First-principles data

When substitutional Cu on the Ag site (Cu_Ag) in Ag2ZnIn in I4/mmm (1 out of 16) is calculated with PBEsol, the density of states within about 0.4 eV of the Fermi level is 0.278 states/eV per atom.

When substitutional Mo on the Ti site (Mo_Ti) in Zr2TiGa2 in C2/m (1 out of 7) is calculated with r²SCAN+SOC, the density of states within about 0.4 eV of the Fermi level is 0.874 states/eV per atom.

When Mg3Au in P31m is calculated with HSE06, the density of states within about 0.4 eV of the Fermi level is 0.245 states/eV per atom.

When a two-dimensional (2D) nanosheet of InSiTe3 in P-31m (2L) is calculated with HSE12s, the calculated band gap is 1.3 eV.

When Ag2Te3(010) in Immm (8.7 Å thick film) is calculated with HSE06, the density of states within about 0.2 eV of the Fermi level is 0.245 states/eV per atom.

We ran HISS on Mg2Ir3Zn3 in Amm2 and found that its density of states within about 0.4 eV of the Fermi level is 0.331 states/eV per atom.

We ran HISS on ordered In0.8Ga0.2Te in Immm (remark: doubtful) and found that its density of states within about 0.2 eV of the Fermi level is 0.379 states/eV per atom.

When Ca2NiC2 in P-3m1 is calculated with TASK, the density of states within about 0.4 eV of the Fermi level is 0.394 states/eV per atom.

We ran PBEsol on Zr3MnAl3Si2(10-10) in P-62m (17.0 Å thick film) and found that its surface energy is 1.8 J/m2.

When MgLaNiAl(110) in Cmc21 (11.9 Å thick film) is calculated with r²SCAN+rVV10, the density of states within about 0.2 eV of the Fermi level is 0.565 states/eV per atom.

We ran vdW-DF on Sr2Rh4InAs3 in P-4m2 and found that its density of states within about 0.4 eV of the Fermi level is 0.603 states/eV per atom.

When a neutral Cs-on-K antisite in Cs3KCl4 in Cmmm (32-atom cell, from the pure elements) is calculated with LDA, the defect formation energy is -0.2 eV.

When SrIr2Si2 in I4/mmm is calculated with r²SCAN+SOC, the density of states within about 0.2 eV of the Fermi level is 0.249 states/eV per atom.

When Sr2Ag4GaSn3 in C222 is calculated with PBEsol, the density of states within about 0.4 eV of the Fermi level is 0.457 states/eV per atom.

We ran r²SCAN-L on Hf4C3S in R-3m and found that its density of states within about 0.4 eV of the Fermi level is 0.324 states/eV per atom.

When a neutral Ge-site vacancy (V_Ge) (next to 2 Si and 2 Sn) in Sn5Ge4Si3 in Pm (pure-element reservoirs, 24-atom supercell) is calculated with PBEsol (remark: doubtful), the defect formation energy is 1.1 eV.